Calculated properties

compound  space group  system  method  result
GeSi5  Pm  +3.6% shear strain between [010] and [001]  GFN1-xTB (tight binding)  energy relative to the unstrained cell 3.608 meV/atom; shear stress 1.433 GPa
ordered In₀.₅Ga₀.₅Se  -  two-dimensional (2D) nanosheet, +1% in-plane biaxial strain  PET-OMAD-S (machine-learned potential)  energy relative to the unstrained cell 1.543 meV/atom; mean in-plane stress, positive in tension 0.744 N/m
ordered Hg₀.₅Cd₀.₅S₀.₅Te₀.₅  R3m  biaxial ε∥ = -1.5%, (101̄0) plane  DFT (PBEsol)  energy relative to the unstrained cell 2.819 meV/atom; mean in-plane stress, positive in tension -1.003 GPa
LaBiFe2O6  R3  -1% biaxial strain in the (0001) plane  SevenNet-0 (machine-learned potential)  energy relative to the unstrained cell 1.978 meV/atom; mean in-plane stress, positive in tension -2.499 GPa
ordered HfTa₀.₅Nb₀.₅C₂  C2/m  biaxial ε∥ = +1.5%, (001) plane  MACE-MPA-0 (machine-learned potential)  energy relative to the unstrained cell 11.23 meV/atom; mean in-plane stress, positive in tension 9.876 GPa
SiC  P6̄m2  biaxial ε∥ = +3.6%, (0001) plane  GFN1-xTB (tight binding)  energy relative to the unstrained cell 70.39 meV/atom; mean in-plane stress, positive in tension 18.38 GPa
ordered Ga₀.₅Al₁.₅O₃  Cm  under uniaxial strain of +1% in the [100] direction  PET-MAD-S 1.6+D3(BJ) (machine-learned potential)  energy relative to the unstrained cell 0.594 meV/atom; uniaxial stress, positive in tension 1.977 GPa
CsTe₂O₆  R3̄m  biaxial ε∥ = +1%, (112̄0) plane  DFT (PBEsol)  energy relative to the unstrained cell 2.239 meV/atom; mean in-plane stress, positive in tension 2.223 GPa
TiVO4  Pc  -2.25% uniaxial strain along [010], other dimensions held  PET-OMat-S (machine-learned potential)  energy relative to the unstrained cell 3.967 meV/atom; uniaxial stress, positive in tension -5.799 GPa
ordered Sc₀.₅In₀.₅N  R3̄m  biaxial ε∥ = +2%, (0001) plane  r2SCAN meta-GGA  energy relative to the unstrained cell 13.19 meV/atom; mean in-plane stress, positive in tension 8.513 GPa
In₆Se₅S  -  two-dimensional (2D) nanosheet, +2.4% in-plane biaxial strain  PET-MAD-S 1.6 (machine-learned potential)  energy relative to the unstrained cell 8.320 meV/atom; mean in-plane stress, positive in tension 1.512 N/m
GeSi3O8  Immm  +6.75% shear strain between [010] and [100]  DFT (PBE)  energy relative to the unstrained cell 25.45 meV/atom; shear stress 14.20 GPa
ordered Sn₀.₅Si₀.₅O₂  Pmn2₁  biaxial ε∥ = -0.75%, (100) plane  DFT-LDA  energy relative to the unstrained cell 1.465 meV/atom; mean in-plane stress, positive in tension -3.212 GPa
VNbCN  P3m1  +1.5% biaxial strain in the (0001) plane  PET-OMat-S (machine-learned potential)  energy relative to the unstrained cell 7.580 meV/atom; mean in-plane stress, positive in tension 7.954 GPa
tetragonal BaTiO₃  -  under uniaxial strain of -0.8% in the [001] direction  DFT (PBE)  energy relative to the unstrained cell 0.205 meV/atom; uniaxial stress, positive in tension -0.443 GPa
NbWMo₂  Cmm2  under uniaxial strain of -3% in the [100] direction  PET-OMat-S (machine-learned potential)  energy relative to the unstrained cell 15.88 meV/atom; uniaxial stress, positive in tension -10.46 GPa
BaSrZr2O6  P4/mmm  -0.8% biaxial strain in the (110) plane  MACE-MPA-0+D3(BJ) (machine-learned potential)  energy relative to the unstrained cell 1.801 meV/atom; mean in-plane stress, positive in tension -2.458 GPa
TaWCo₆  P4/mmm  under uniaxial strain of -3.6% in the [110] direction, other dimensions fixed  EAM (force field)  energy relative to the unstrained cell 17.91 meV/atom; uniaxial stress, positive in tension -13.70 GPa
Ba₄AlSn₃  Pmm2  biaxial ε∥ = +3.6%, (001) plane  PET-MAD-S 1.6 (machine-learned potential)  energy relative to the unstrained cell 17.41 meV/atom; mean in-plane stress, positive in tension 1.896 GPa
TiCrN2  P-3m1  +0.5% biaxial strain in the (0001) plane  PET-OMat-S (machine-learned potential)  energy relative to the unstrained cell 0.608 meV/atom; mean in-plane stress, positive in tension 2.102 GPa
ordered Cd₀.₅Zn₀.₅Se₀.₅S₀.₅  Pmm2  (001) in-plane biaxial strain of -3%, no out-of-plane cell relaxation  LDA+U  energy relative to the unstrained cell 20.03 meV/atom; mean in-plane stress, positive in tension -5.028 GPa
half-Heusler ZrPdSn  -  biaxial ε∥ = -0.75%, (111) plane  DFT (PBE)  energy relative to the unstrained cell 1.712 meV/atom; mean in-plane stress, positive in tension -1.701 GPa
ordered Hf₀.₇₅Zr₀.₂₅O₂  I4̄2m  under uniaxial strain of +3% in the [001] direction  PET-MAD-S 1.6 (machine-learned potential)  energy relative to the unstrained cell 8.708 meV/atom; uniaxial stress, positive in tension 7.832 GPa
Sr₂SnS₄  Ama2  under uniaxial strain of -2% in the [100] direction  PET-OMAD-S (machine-learned potential)  energy relative to the unstrained cell 1.213 meV/atom; uniaxial stress, positive in tension -0.729 GPa